First-principles data

the hexagonal YbPdPb (101̄0) surface (P6̄2m) (13.5 Å thick layer) was studied in PBEsol, where its surface energy σ equals 1.0 J m-2.
the cubic SnO₂ (001) surface (Fd3̄m) (6.7 Å thick layer) was studied in LAK (remark: doubtful: it includes the strain energy of another functional's geometry), where its surface energy σ equals 1.1 J m-2.